PBE predicts that KBa2PCl2 (space group P-6m2) has a frequency of the lowest Γ-point optical mode (negative values denote imaginary frequencies) of 37.59 1/cm.
MACE-MPA-0 (machine-learned potential) gives W2RuAl5 (space group P4/mmm) a frequency of the lowest Γ-point optical mode (negative values denote imaginary frequencies) of -83.33 1/cm.